With HISS, we obtain for an interstitial H atom near the interface of Al2O3 with Al0.25Ga0.75N(0001) (2.4 Å into the Al0.25Ga0.75N from interface 2, the N face, (000-1), of Al0.25Ga0.75N against Al2O3, bonded to 1 N at charge +1, bonded to 2 Al + 1 Ga at charge -1) (remark: one site in one model; the same calculation in HSE06 missed its lab check) a (+1/-1) charge transition level above the VBM of Al0.25Ga0.75N of 3.78 eV. Calculations on a •N≡Ga2Al dangling bond with an added F, near the interface of Si3N4 on polar-face Al0.25Ga0.75N (depth 1.0 Å in the Al0.25Ga0.75N, N-polar (000-1) face against Si3N4, interface 2) with DFT-HSE06 (remark: one site in one model; a lower structure may be missing; the passivant doesn't stay bonded at the defect; the defect moves or rebonds away from this site; a nearby site is lower; a lower state of another sort isn't counted; its depth differs with its charge; this method missed its lab check) yield a (0/-1) charge transition level above the VBM of Al0.25Ga0.75N of 1.37 eV.